DFT results

* PdNiCl6 in P-31c: r²SCAN+U+rVV10 ΔE to next VB (same spin) 0.00 eV
* HgCu2SrBa2O6 in P4/mmm: DFT (r2SCAN) ΔE to next VB (same spin) 0.00 eV